* 2×1-reconstructed Si(001) with all other surface sites terminated by Cl, reaction Si(SiH3)4(g) → Si(SiH3)3* + SiH3* (dissociative adsorption) at the two atoms of one dimer (bare Si and bare Si), in-plane supercell area of 2.36 nm²: HSE06-D3(BJ)//r2SCAN+rVV10 (remark: r2SCAN+rVV10 missed its lab check on barriers) energy barrier relative to the adsorbed reactants 1.16 eV, relative energy of the TS (separated reactants = 0) -0.24 eV, backward energy barrier 2.11 eV, effective activation barrier E_eff (maximum height of any state above any preceding state) 1.16 eV
* reaction AlH(N(CH3)2)2* → AlH(N(CH3)2)* + N(CH3)2* on Al-terminated Al3Ti(110): harmonic transition-state theory on rev-vdW-DF2 (remark: this method missed its lab check on barriers) log10 of the rate constant of the forward reaction in s⁻¹ at 200 °C 3.6, log10 of the rate constant of the forward reaction in s⁻¹ at 300 °C 5.5, log10 of the rate constant of the forward reaction in s⁻¹ at 400 °C 6.7, log10 of the site-normalized backward rate constant in s⁻¹ at unit coverages, 300 °C 6.4, log10 of the reaction probability per gas-surface collision at 300 °C 0.0
* Ga in place of one W atom in the top plane of the W(110) surface: BEEF-vdW on rescaled rev-vdW-DF2 geometries (remark: the same calculation in rev-vdW-DF2 missed its lab check on pure metals) ΔE for host + GaH3(g) → host with Ga in place of one W + 3/2 H2(g) + W(s) -2.31 eV, E_seg (vs. equivalent site 4.4 Å deep, negative when this site is preferred) -1.77 eV
* B-Ta2O5 in C2/c, interstitial B: r2SCAN with HSE06 band edges (remark: a lower state may be missing; a further charge may be stable) highest stable charge q 3 e, lowest thermodynamically stable charge state 1 e
* interstitial O in amorphous InGaZnO4, at a site where it rests at charge 0 as a peroxide ion, with O bonded to Ga at 1.96 Å, Zn at 2.07 Å, In at 2.38 Å, and O bonded to Ga at 2.05 Å, Ga at 2.12 Å, In at 2.38 Å, Fermi level at the conduction band minimum, against ½O2: r2SCAN meta-GGA (remark: a learned potential made the glass; not checked against measurements, and a related check on crystals missed; one site in one model; includes a lasting rearrangement of the glass) formation energy at charge -2 -1.30 eV
* β-Si3N4(0001) with 6.0 NH2 and 6.0 NH per nm², loss peak (mostly the N-H stretch of NH bonded to two Si) in the infrared difference spectrum (after less before, reacting groups only, field normal to the surface, 20 cm-1 line width) of the step N-HfCl3* + NH3 → N-HfCl2(NH2)* + HCl (earlier: HfCl4 binds at N-H and loses Cl as HCl), 1.5 nm² cell: r2SCAN+rVV10 (remark: not checked against measurements; the product may have lower forms) equivalent single-line IR intensity of the bleach (peak-height basis, per cell) 13 km/mol
* gas-phase reaction MoO(OtBu)4 → MoO(OtBu)3 + OtBu: ωB97M(2)//PBE0-D3(BJ) (remark: not checked against measurements) enthalpy of bond dissociation at 298 K 262.1 kJ mol⁻¹
* bare Ru(0001) slab, reaction HexSH → C6H13S* + H* (by C-H scission; HexSH = hexanethiol), surface cell area 1.01 nm², p = 10 Pa: transition-state theory on rev-vdW-DF2//r2SCAN+rVV10 (remark: this method missed its lab check on sticking probabilities; a lower path may exist; assumes that the H is carried off; with estimated vibrations) log10 of the net turnover frequency in s⁻¹ at 150 °C, neglecting competing reactions 4.3, log10 of the net turnover frequency in s⁻¹ at 250 °C, neglecting competing reactions 4.3, log10 of the net turnover frequency in s⁻¹ at 350 °C, neglecting competing reactions 4.3, log10 of the net turnover frequency in s⁻¹ at 450 °C, neglecting competing reactions 4.3
* the gas-phase reaction PH2(NMe2) → PH3 + MeN=CH2: transition-state theory on ωB97M(2)//PBE0-D3(BJ) (remark: not checked against measurements) log10 k∞ (s⁻¹) at 200 °C -23.3, log10 k∞ (s⁻¹) at 300 °C -16.9, log10 k∞ (s⁻¹) at 400 °C -12.4
* amorphous oxide of In and Zn in the atomic ratio 1:3, O atom (neighbours Zn at 1.98 Å (which has 4 O), Zn at 2.06 Å (5 O), Zn at 2.08 Å (4 O), In at 2.36 Å (4 O); 2.64 Å from the defect) at an O vacancy (charge +1; the missing O was bonded to 1 In and 3 Zn; nearest metals In at 1.9 Å, Zn at 2.0 Å, Zn at 2.1 Å, Zn at 2.3 Å and Zn at 3.4 Å): HSE06 on r2SCAN geometries (remark: a learned potential made the glass; it may ionize in a larger cell; this form is never the stable one in HSE06) s-like net spin within the atom's PAW radius 0.008 electrons, p-electron spin moment of the atom within its PAW sphere 0.066 electrons
* the aqueous equilibrium [Zn(C2H4NO2)(H2O)4]⁺ ⇌ [Zn(C2H4NO2)(OH)(H2O)3] + H⁺, ligand, in any protonation state: glycinate: r2SCAN-D4/SMD//B3LYP-D4 with no outer waters and a literature proton hydration energy (remark: the same calculation in ωB97M-V/SMD missed its lab check; the method's mean absolute error on like measurements is 4.0 log units) −log₁₀ K_a (T = 25 °C) 10.6
* gas-phase ion-pair formation e⁻ + Si(OEt)2 → Si(OEt)⁺ + OEt⁻ + e⁻: CCSD(T)//ωB97X-D3(BJ) (remark: not checked against measurements) thermochemical reaction threshold ΔE(0 K) 9.25 eV